Calculated properties

Pnma SrCaSn(101) on Fm-3m BaSe(100) by r2SCAN+rVV10 → work of separation 0.668 J/m², shortest distance across 3.05 Å, interface dipole 0.611 eV
hexagonal TaB2(10-12) contact to tetragonal InGaSb2(001) [zincblende (100)] by r2SCAN+rVV10 with HSE06 band edges (remark: this method failed a lab check: a barrier's change between two metals on one substrate) → electron barrier -0.221 eV, hole barrier 0.333 eV
cubic Ag(100) on top of monoclinic PrCuS2(011) by r2SCAN+rVV10 → shortest distance across 2.51 Å, interface dipole -0.0174 eV
Fm-3m Ag(100) on Fm-3m HfC(100), fit 2 by r2SCAN+rVV10 → work of separation 1.60 J/m², shortest distance across 2.35 Å, contact potential 0.0228 eV